compound, system, functional, remark, result
subsurface interstitial B under the Si-terminated PtSi(011) surface, "axes b < a < c, 1.3 B atoms/nm², most stable site up to 2.37 Å deep", rev-vdW-DF2, a host atom moved far off its site, wavenumber ν̃ of the lowest of three localised boron vibrations in a static lattice 512 cm-1; second lowest of the three B normal-mode frequencies in a rigid host 547 cm-1; highest of the three vibrational frequencies of B (host atoms fixed) 663 cm-1
transition state for diffusion of B into the Si-terminated C49-TiSi2(021) surface, "axes a < c < b, 1.2 B atoms/nm², between its most stable site up to 2.37 Å deep and that 2.37 to 4.73 Å deep", rev-vdW-DF2, the real surface would probably be partly covered by its own adatoms; the saddle leads to a state with a displaced host atom, smaller of the two boron normal-mode frequencies transverse to the reaction path with the host immobilized 436 cm-1; higher of the two B vibrational frequencies perpendicular to the path (host atoms fixed) 824 cm-1